DFT results

Sr2Ru2O7 in Fd-3m; r2SCAN; shortest Ru–O bond length: 1.96 Å; shortest Sr–O bond length: 2.26 Å
Au2P3 in C2/m; r2SCAN; closest P–P contact distance: 2.21 Å; shortest Au–P bond length: 2.34 Å
Yb2IrGe2 in C2/m; r2SCAN; shortest Ir–Ge bond length: 2.46 Å; shortest Yb–Ge bond length: 2.99 Å
KDy(CO3)2 in C2/c; r2SCAN; shortest C–O bond length: 1.26 Å; shortest Dy–O bond length: 2.27 Å; shortest K–O bond length: 2.78 Å
Sr5CaTe6 in C2/m; r2SCAN+rVV10; shortest Ca–Te bond length: 3.24 Å; shortest Sr–Te bond length: 3.30 Å
Sc5GeTe4 in I4/m; r2SCAN; shortest Sc–Ge bond length: 2.64 Å; shortest Sc–Te bond length: 2.92 Å
CsLaZnTe3 in Cmcm; r2SCAN+rVV10; shortest Zn–Te bond length: 2.64 Å; shortest La–Te bond length: 3.18 Å; shortest Cs–Te bond length: 3.81 Å
Ag3(SeO4)F in P-43m; r2SCAN; shortest Se–O bond length: 1.66 Å; shortest Ag–O bond length: 2.45 Å; shortest Ag–F bond length: 2.55 Å